DFT results

crystal & case & functional & remark & C 1s core-level binding energy (CLBE, from the surface's pre-adsorption vacuum level, aligned to one measured peak) [eV] \\
\hline
OH-terminated α-cristobalite SiO$_2$(101) bearing 4.9 single Si–OH groups per square nanometer & C atom (in C13H17HfO4; bonded to H, 2 C and Hf; C-C 1.41 to 1.42 Å, C-Hf 2.53 Å; one of 4 alike) of the adsorbed product of the step O-Hf(MeCp)2(OMe)* + O3 → O-Hf(MeCp)(OMe)(MeCpO3)* (earlier: Hf(MeCp)2Me(OMe) binds at O-H and loses Me as CH4), coverage 0.61 per nm² & PBEsol ΔSCF on r2SCAN+rVV10 geometries & its lab check passed, but had no case like this; the product may have lower forms & 290.34 \\